DFT results

At the PET-OMAD-S (machine-learned potential) level, the magnesium gallium nitride Mg6Ga2N in Fm-3m, #225 shows a G_Hill of 31.50 GPa, a Hill Young's modulus E_H of 79.26 GPa, a C11 of 85.68 GPa, a C12 of 39.06 GPa, a C44 of 38.54 GPa and a VRH Poisson's ratio of 0.258.
At the HSE level, the Ru-Cu-Al compound Ru2CuAl3 in Amm2, #38 (remark: without LO-TO splitting) shows a highest Γ-point phonon frequency of 472 cm^-1.
According to DFT-LDA, ordered Mg0.5Hg0.5S in Pmn21, #31 has a static dielectric constant of 20.1.
At the PET-MAD-S 1.6 (machine-learned potential) level, NaAuTe in F-43m (remark: without LO-TO splitting) shows a highest Γ-point phonon frequency of 186 cm^-1.
At the GGA-PBEsol level, ordered Ba0.5Ca0.5F2 in I41/amd, #141 (remark: without LO-TO splitting) shows a highest Γ-point phonon frequency of 356 cm^-1.
According to HSE, CaAg2SnTe4 in I-42m has a calculated minimum direct band gap of 1.357 eV and a reciprocal of the direction-averaged inverse hole effective mass of 0.361 m₀.
According to r²SCAN+SOC, Sc2ZrAuCu2Al3 in Amm2, #38 has a DOS near E_F (about ±0.2 eV) of 0.615 states/eV per atom.
According to GGA-PBEsol, the indium rhodium fluoride InRhF6 in R-3, #148 has a static dielectric constant of 5.9.
At the B3LYP level, Cd3Hg3Se5Te in P3m1, #156 shows a calculated minimum direct band gap of 0.150 eV.
According to HSE, the sodium strontium phosphide Na4SrP2 in R-3m, #166 has an E_f of -0.57 eV/atom.
At the GFN1-xTB (tight binding) level, Al5P4Sb in I-4m2 shows a bulk modulus of 71 GPa.
At the HSEsol+SOC level, ordered CuGe2Sb2.5As0.5 in Cm, #8 shows an atomic volume of 25.9 Å3/atom.
According to RS-DDH, RbLi2OCl in P4/mmm has a calculated electronic band gap of 4.85 eV.
At the MACE-MPA-0+D3(BJ) (machine-learned potential) level, BiSb3P4Se4 in P1, #1 shows a bulk modulus of 21 GPa.
According to GGA-PBEsol, the barium magnesium oxide BaMgO2 in Cmcm, #63 has an atomic volume of 15.4 Å3/atom.
According to BEEF-vdW, ordered Hg0.25Zn0.5Cd0.25S0.25Se0.75 in Cm, #8 (+1.5% biaxial strain in the (001) plane, other dimensions held) has an E_strained − E_unstrained of 3.417 meV/atom and an average in-plane stress (tensile positive) of 1.504 GPa.
At the vdW-DF-cx level, Na3AgI3Br in Pm-3m, #221 (remark: without LO-TO splitting) shows a highest Γ-point phonon frequency of 180 cm^-1.
At the PET-MAD-S 1.6 (machine-learned potential) level, Ga7AsSb6 in R3m (remark: without LO-TO splitting) shows a highest Γ-point phonon frequency of 255 cm^-1.
According to optB86b-vdW, the Ba-Mg-Au-Sn compound BaMgAu2Sn in I-4m2, #119 has an atomic volume of 25.4 Å3/atom.
According to SevenNet-0 (machine-learned potential), the Ca-Ni-Ag compound CaNiAg4 in P-6m2, #187 has an atomic volume of 20.1 Å3/atom.
At the GGA-PBEsol level, the Mo-Co compound MoCo5 in P-62m, #189 shows a C13 of 159.9 GPa, a C33 of 510.2 GPa, a C44 of 121.2 GPa, a largest local magnetic moment (spin contribution) of 0.888 μ_B, a VRH Poisson's ratio of 0.290 and a longitudinal wave speed c_L in a polycrystal of 6.681 km/s.
At the HSE level, the rubidium yttrium indium sulfide RbY2InS4 in P-6m2, #187 (-2% biaxial strain in the (11-20) plane) shows a calculated minimum direct band gap of 2.918 eV.
According to GGA-PBEsol, ordered Ba0.25Sr0.75O in Pm-3m, #221 (+2% biaxial strain in the (001) plane) has an E_strained − E_unstrained of 7.356 meV/atom and an average in-plane stress (tensile positive) of 3.276 GPa.
According to r²SCAN, ordered TlInBr0.5Cl2.5 in P1, #1 (remark: doubtful) has an electron effective mass m* of 0.47 m₀.